AgHgBr3 (space group P21/m) by r2SCAN+D4 → magnetic moment per atom 0.00 μ_B/atom
Sr2Cu3O5 (space group Cmmm, #65), (010) surface, slab: large by RPBE → hydrogen adsorption energy calculated with the RPBE functional -1.84 eV